First-principles data

## SrRhPdSn2 in P4/nmm
r2SCAN results
(ρλ)_max (worst transport axis): 33.6 ×10⁻¹⁶ Ω m²

## ScZrRhAu in P4mm
r2SCAN results
(ρλ)_max (worst transport axis): 18.7 ×10⁻¹⁶ Ω m²

## Mg3Rh4B2 in P2/m
r2SCAN results
(ρλ)_max (worst transport axis): 21.3 ×10⁻¹⁶ Ω m²

## Sm2Cr2C3 in C2/m
r2SCAN results
(ρλ)_max (worst transport axis): 56.0 ×10⁻¹⁶ Ω m²

## Hf2Zr2Pd in C2/m
r2SCAN results
(ρλ)_max (worst transport axis): 17.0 ×10⁻¹⁶ Ω m²

## Au6Sn12Ge in R-3
r2SCAN results
(ρλ)_max (worst transport axis): 26.0 ×10⁻¹⁶ Ω m²

## Sr2Au2Sn in Immm
r2SCAN results
(ρλ)_max (worst transport axis): 73.6 ×10⁻¹⁶ Ω m²

## Pd7Al2Si2 in Imm2
r2SCAN results
(ρλ)_max (worst transport axis): 30.1 ×10⁻¹⁶ Ω m²

## La6RhAu3 in P21/c
r2SCAN results
(ρλ)_max (worst transport axis): 45.8 ×10⁻¹⁶ Ω m²

## YbMn2Sb2 in P-3m1
r2SCAN+rVV10 results
(ρλ)_max (worst transport axis): 490 ×10⁻¹⁶ Ω m²

## La2YIn3 in P4/mmm
r2SCAN results
(ρλ)_max (worst transport axis): 48.9 ×10⁻¹⁶ Ω m²

## CaNiAs2 in I-4m2
r2SCAN results
(ρλ)_max (worst transport axis): 14.0 ×10⁻¹⁶ Ω m²

## SrZn2AlGe in I4mm
r2SCAN results
(ρλ)_max (worst transport axis): 36.6 ×10⁻¹⁶ Ω m²

## La2RhPt3Zn4 in P-4m2
r2SCAN results
(ρλ)_max (worst transport axis): 21.7 ×10⁻¹⁶ Ω m²

## MnCo8 in I4/mmm
r2SCAN results
(ρλ)_max (worst transport axis): 10.7 ×10⁻¹⁶ Ω m²
spin polarisation of the current: 71 %

## La3Ag11 in Immm
r2SCAN results
(ρλ)_max (worst transport axis): 26.3 ×10⁻¹⁶ Ω m²

## TaRhPd6 in I4/mmm
r2SCAN results
(ρλ)_max (worst transport axis): 18.1 ×10⁻¹⁶ Ω m²

## Y3Cu2Ga9 in Immm
r2SCAN results
(ρλ)_max (worst transport axis): 22.1 ×10⁻¹⁶ Ω m²

## Cu3FeS8 in R-3
r2SCAN results
(ρλ)_max (worst transport axis): 20.5 ×10⁻¹⁶ Ω m²

## Ta2NiGa3 in P63/mmc
r2SCAN results
(ρλ)_max (worst transport axis): 33.8 ×10⁻¹⁶ Ω m²

## YPd6Zn5 in Cmmm
r2SCAN results
(ρλ)_max (worst transport axis): 21.5 ×10⁻¹⁶ Ω m²

## Ca2Pt3Ge5 in Cmc21
r2SCAN results
(ρλ)_max (worst transport axis): 75.8 ×10⁻¹⁶ Ω m²

## BaNbAs in P4/nmm
r2SCAN+rVV10 results
(ρλ)_max (worst transport axis): 160 ×10⁻¹⁶ Ω m²

## Cs2Sc2Sb2S in I4/mmm
r2SCAN+rVV10 results
(ρλ)_max (worst transport axis): 233 ×10⁻¹⁶ Ω m²

## CaAu2Ge2 in I4/mmm
r2SCAN results
(ρλ)_max (worst transport axis): 17.1 ×10⁻¹⁶ Ω m²

## TiPd2Au2 in C2/m
r2SCAN results
(ρλ)_max (worst transport axis): 16.5 ×10⁻¹⁶ Ω m²

## BaAu10Sn in Pmmm
r2SCAN results
(ρλ)_max (worst transport axis): 20.8 ×10⁻¹⁶ Ω m²

## Mg8Ag6Sn in R-3
r2SCAN results
(ρλ)_max (worst transport axis): 18.9 ×10⁻¹⁶ Ω m²

## Sr3RhSn2 in Pnma
r2SCAN results
(ρλ)_max (worst transport axis): 207 ×10⁻¹⁶ Ω m²

## Y3Cu3Al8 in Immm
r2SCAN results
(ρλ)_max (worst transport axis): 35.7 ×10⁻¹⁶ Ω m²

## BaCaPt8B2 in P6/mmm
r2SCAN results
(ρλ)_max (worst transport axis): 25.0 ×10⁻¹⁶ Ω m²

## HfCo2Cu in P4/mmm
r2SCAN results
(ρλ)_max (worst transport axis): 25.5 ×10⁻¹⁶ Ω m²
spin polarisation of the current: -30 %